First-principles data

compound & symmetry & system & functional & remark & result \\
\hline
monoclinic hafnium dioxide & P2₁/c & carbon incorporated on the oxygen sublattice adjacent to an oxygen vacancy (C_O–V_O), 4-fold Hf-coordinated O site (mean distance 2.20 Å) and 3-fold Hf-coordinated O site (mean distance 2.08 Å), total magnetic moment 1 μB for q = -1 and 0 μB for q = -2, metastable configuration for q = -2 & HISS & such values missed their lab check & vertical electron photoionization energy of the defect in charge state -2 1.97 eV \\
monoclinic zirconium oxide & - & iridium incorporated on the zirconium sublattice (Ir_Zr), spin state with total moment 4 μB for defect charge +3 and 3 μB for defect charge +2 & r2SCAN meta-GGA & the spin is unsure; one charge would lose its carrier to a band; the host also self-traps holes; such energies were too low in their lab check & vertical hole photoionization energy of the defect in charge state +3 0.64 eV \\